Calculated properties

Ga7Ge2 (Pmma) was studied in r2SCAN, where its total magnetic moment per atom equals 0.00 μB/atom.
CoGeS3 (P42/mnm) was studied in r2SCAN, where its total magnetic moment per atom equals 0.00 μB/atom.
Within r²SCAN+rVV10, Na4CdO3 (P-1) is found to have a total magnetic moment per atom of 0.00 μB/atom.
GaNb3N6 (Amm2) was studied in r2SCAN, where its total magnetic moment per atom equals 0.00 μB/atom.
InNbF8 (P2/c) was studied in r²SCAN+rVV10, where its total magnetic moment per atom equals 0.00 μB/atom.
Ga7B3 (P-3m1) was studied in r2SCAN, where its total magnetic moment per atom equals 0.00 μB/atom.
AcMnN2 (P1) was studied in r2SCAN, where its total magnetic moment per atom equals 0.00 μB/atom.
BiOsO4 (P-1) was studied in HSE06, where its total magnetic moment per atom equals 0.00 μB/atom.